Formula  Space group  Case  Functional  Remark  Effective mass of electrons [mₑ]
Lu$_{2}$Cu$_{2}$SrPbS$_{6}$  Amm2  -  HSE  doubtful  0.60
ordered PbSe$_{0.4}$S$_{0.4}$Te$_{0.2}$  Immm  -  DFT-LDA  doubtful: the gap is so narrow that the bands may be inverted  0.13
Bi$_{2}$Ge$_{3}$O$_{9}$  P6$_{3}$/m  biaxially strained by -1.2% in the (11-20) plane  rev-vdW-DF2  -  1.04
Ba$_{3}$As$_{2}$S$_{8}$  P-3m1  -  HSE  -  0.41
Sn$_{3}$PtS$_{7}$Te  R3m  -  WC  doubtful  0.80
Lu$_{2}$OS$_{2}$  P2$_{1}$/c  at a pressure of 5 GPa  GGA-PBEsol  doubtful  1.46
MgAg2ZrSe4  I-4  +3.6% biaxial strain in the (001) plane  M06-SX  -  0.67
Ca$_{2}$WSeO$_{8}$  P2/c  uniaxially strained by +1.5% along [100]  r²SCAN  -  1.05
MnCr$_{2}$TiSe$_{6}$  R3  -  r²SCAN  doubtful: the gap is so narrow that the bands may be inverted  1.24
LaInS$_{2}$  R-3m  at a pressure of 1 GPa  r²SCAN  -  1.36
K$_{3}$TaSeTe$_{3}$  Cmc2$_{1}$  ordered, space group Cm, 39% unlike pairs  r²SCAN  -  0.96
Y2ScAlO6  C2/m  -  GGA-PBEsol  -  0.93
Zn2HgBeSe4  No. 160  -  HSE  -  0.13
scheelite-type barium tungstate  -  -  GGA-PBEsol  doubtful  1.60
C$_{7}$H$_{4}$Cl$_{2}$O  P2$_{1}$  biaxially strained by +3% in the (001) plane  r2SCAN+D4  doubtful: the result may have an error that comes from the set-up or the analysis  4.73
3R-LaCuO$_{2}$  -  biaxially strained by -3% in the (11-20) plane  r²SCAN  -  0.65